Simulation summary

Task: estimate the rev-vdW-DF2 result for adsorbed C2 on Co(0001) (remark: this method missed its lab check).
Answer: formation energy (against CH4(g) and H2(g)) 3.39 eV

Q: What does r2SCAN+rVV10//rev-vdW-DF2 give for the reaction 2 NH2* → NH3* + NH* on N-terminated ε-TaN(10-11) (remark: not checked against measurements)?
A: The reaction energy (each species adsorbed separately) is 0.64 eV.